Calculated properties

Formula & System & Method & Remark & O 1s binding energy shift relative to the average inside the defect-free amorphous InGaZnO$_4$ [eV] \\
\hline
non-crystalline HfO$_2$ layer over a non-crystalline InGaZnO$_4$ underlayer & O atom (bonded to 1 Zn at 2.06 Å and 3 In at 2.12 to 2.18 Å; 5.3 Å from the defect's centre; 4.7 Å into the amorphous InGaZnO4 from the other interface) at an O vacancy (charge +2; 6.3 Å into the amorphous InGaZnO4 from the interface) in a stack & HSE06 ΔSCF & atoms' shifts narrowly missed their lab check; one small model of the interface; includes a wider rearrangement of the stack; atoms move off their sites & 0.34 \\